Task: estimate the GGA-PBE result for monoclinic Zr2ZnNaF11 (No. 12).
Answer: energy of formation -3.4 eV/atom

Task: estimate the r²SCAN+U result for trigonal Co2K2F9 (No. 156).
Answer: energy of formation -2.3 eV/atom

Q: What does r²SCAN give for monoclinic Ti2Li3O5 (No. 12)?
A: The net moment is 0.0 μB/atom.

Q: What does r²SCANh give for monoclinic HfLu2CaO6 (No. 4)?
A: The volume is 12 Å³/atom.

Q: What does r²SCAN+rVV10 give for cubic TcK2Br6 (No. 225)?
A: The density is 4.00 g/cm³, the energy above competing phases is 6 meV/atom and the cohesive energy is 3.20 eV/atom.

Q: What does r²SCAN+U give for monoclinic FeNa3OCl4 (No. 11)?
A: The volume is 22 Å³/atom.

Task: estimate the r²SCAN result for rhombohedral CuLu2LiSe4 (No. 166).
Answer: energy of formation -1.6 eV/atom

Task: estimate the r²SCAN result for InHf3N4 (Pm-3m).
Answer: net moment 0.0 μB/atom

Q: What does r²SCAN+rVV10 give for monoclinic PbCaBr4 (No. 12)?
A: The step in the vacuum level across a free layer is 0.00 eV.

Q: What does r²SCAN+rVV10 with independent particles and HSE06's gap give for triclinic Au3Ag3Sb2S6 (No. 1) (gap: HSE06, wavelength: 589, thickness: 500)?
A: The electronic permittivity by independent particles is 9.23.

Q: What does HSE give for delafossite AgLuO2?
A: The theoretical least direct gap is 4.37 eV and the density is 8.26 g/cm³.

Q: What does r²SCAN give for tetragonal TlPtY2 (No. 123)?
A: The density is 9.67 g/cm³, the energy above competing phases is 10 meV/atom, the cohesive energy is 4.92 eV/atom and the states at Fermi level is 0.64 per eV per atom.